Simulation summary

formula	space group	method	mean on site force constant (Rb) [N/m]	mean on site force constant (Bi) [N/m]	mean on site force constant (Mo) [N/m]	mean on site force constant (P) [N/m]	mean on site force constant (O) [N/m]
Rb2BiMoO8P	Ibca, No. 73	DFT (r2SCAN)	35	168	966	970	271